formula; system; functional; remark; change in the electron barrier on polarization switching (pointing away from the electrode minus toward it) [eV]
capacitor at V = 0 (film: wurtzite AlN (0001), both electrodes: TiN (111) with N termination); 8 cation monolayers, single-domain state, abrupt contacts to rs-TiN strained onto the film; RPBE on r²SCAN+rVV10 geometries; "the same calculation in r2SCAN+rVV10 missed its lab check; an electrode reconstructed; sensitive to the k-mesh; includes any change in the interface's bonding"; -0.39
short-circuited TiN(001)/wurtzite Al0.67Sc0.33N(0001)/TiN(001) capacitor; 8 cation layers thick, ordered alloy with minority cations in zigzag chains, rock-salt TiN strained to match the film, abrupt interfaces, single domain; LDA on r²SCAN+rVV10 geometries; "the same calculation in r2SCAN+rVV10 missed its lab check; the electrode is strained by up to 5.6%; a band edge is near the Fermi level in r2SCAN+rVV10, so carriers may spill into the film; includes any change in the interface's bonding"; 0.94